1. VCs₂I₃F in Immm, No. 71, +3% [010] uniaxial strain, lateral dimensions fixed: GGA-PBEsol net spin moment 0.43 μB/atom
2. SnCdSe in P3m1, No. 156: GGA-PBEsol D(E) averaged from about 0.4 eV below to about 0.4 eV above E_F 0.353 states/eV per atom, highest Γ-point phonon frequency of the simulation cell 144.3 cm^-1
3. Ni₂LaMgGe₂ in P-3m1, No. 164: LAK D(E) averaged from about 0.2 eV below to about 0.2 eV above E_F 0.614 states/eV per atom
4. Mo₂Ru₂Nb₃ in R-3m, No. 166: PET-OMAD-S (machine-learned potential) formation energy per atom -0.01 eV per atom